Simulation summary

hybrid DFT (HSE06) predicts that C15H7N3S2 (space group P21/m) has a computed E_gap of 2.4 eV.
DFT (r2SCAN) gives HfZrPt6 (space group P4/mmm) a reflectance dip wavelength of 540 nm and a reflectance at the local minimum of the reflection spectrum of 54 %.
r2SCAN+SOC gives Ba2CuPO (space group P21/m, no. 11) an Eg (r2SCAN+SOC) of 0.77 eV.
DFT (r2SCAN) predicts that Cs2KMn(CN)6 (space group P21/c, no. 14) has a mean Mn spin magnetic moment including the spin polarization it induces of 2 μB.